Computed values

According to r²SCAN, MnFeIr6 (space group P4/mmm) has a magnitude of ms(Mn) with SOC of 3.46 μB, a magnitude of ms(Fe) with SOC of 3.18 μB, a magnitude of ms(Ir) with SOC of 0.19 μB and a spin contribution to the total magnetic moment with SOC of 0.74 μB per formula unit.

At the r²SCAN level, monoclinic NiRu2Ir2 (space group C2/c, no. 15) shows a magnitude of ms(Ni) with SOC of 0.37 μB and a spin contribution to the total magnetic moment with SOC of 0.67 μB per formula unit.

According to r2SCAN+rVV10, orthorhombic CaGdCuTeSe2 (space group Cmcm, no. 63) has a magnitude of ms(Gd) with SOC of 6.96 μB.

According to r²SCAN, hexagonal Sc6RhSb2 (space group P-62m, no. 189) has a magnitude of ms(Rh) with SOC of 0.15 μB and a spin contribution to the total magnetic moment with SOC of 3.36 μB per formula unit.

According to r²SCAN, monoclinic AuCrSe4 (space group P2/m, no. 10) has a magnitude of ms(Cr) with SOC of 2.91 μB.

At the r²SCAN level, Sc5ZrSn3 (space group P63/mcm) shows a magnitude of ms(Zr) with SOC of 0.26 μB and a spin contribution to the total magnetic moment with SOC of 4.14 μB per formula unit.

According to r²SCAN, orthorhombic Ta2MnB2 (space group Immm, no. 71) has a magnitude of ms(Mn) with SOC of 1.99 μB.

According to r²SCAN, monoclinic Na3Th2PuN6 (space group C2/m, no. 12) has a magnitude of ms(Pu) with SOC of 1.28 μB and a spin contribution to the total magnetic moment with SOC of 0.95 μB per formula unit.

According to r2SCAN+U, monoclinic PbCu4(SeO3)4Br2 (space group C2/c, no. 15) has a magnitude of ms(Cu) with SOC of 0.71 μB.

According to r²SCAN, tetragonal WPt6In (space group P4/mmm, no. 123) has a magnitude of ms(W) with SOC of 0.32 μB and a spin contribution to the total magnetic moment with SOC of 0.50 μB per formula unit.

At the r²SCAN level, tetragonal LaScSn (space group I4/mmm, no. 139) shows a magnitude of ms(La) with SOC of 0.25 μB, a magnitude of ms(Sc) with SOC of 0.27 μB and a spin contribution to the total magnetic moment with SOC of 1.01 μB per formula unit.

At the r²SCAN level, tetragonal Sr2CrPt3As4 (space group P-4m2, no. 115) shows a magnitude of ms(Cr) with SOC of 3.42 μB.